First-principles data

r²SCAN predicts that monoclinic Ag2GeS3 (No. 14) has an enthalpy of formation of -0.29 eV/atom. Measurements on Ag2GeS3 (Cmc21) find a formation enthalpy of -198 kJ/mol (298 K, EMF). r²SCAN predicts that hexagonal Zr4GeC3 (No. 194) has an enthalpy of formation of -0.98 eV/atom. HSE06 predicts that rhombohedral ordered PbTe0.5S0.5 (No. 166) has an enthalpy of formation of -0.49 eV/atom. r²SCAN gives monoclinic TiPbSi (No. 15) an enthalpy of formation of 0.01 eV/atom. r²SCAN gives cubic ThRu3C (No. 221) an enthalpy of formation of -0.30 eV/atom. r²SCAN predicts that monoclinic ordered Mg0.8Zn0.2O (No. 12) has an enthalpy of formation of -2.69 eV/atom. r²SCAN predicts that tetragonal CaCu4Al8 (No. 139) has an enthalpy of formation of -0.29 eV/atom. r²SCAN predicts that monoclinic Sc6Co2H (No. 14) has an enthalpy of formation of -0.21 eV/atom. r²SCAN predicts that orthorhombic SrZn2O3 (No. 36) has an enthalpy of formation of -2.07 eV/atom. HSE06 predicts that orthorhombic P4ON6 (No. 58) has an enthalpy of formation of -0.61 eV/atom. r2SCAN+rVV10 predicts that cubic Rb2PdF6 (No. 225) has an enthalpy of formation of -2.37 eV/atom. r²SCAN gives hexagonal Ti2SiN (No. 194) an enthalpy of formation of -1.31 eV/atom.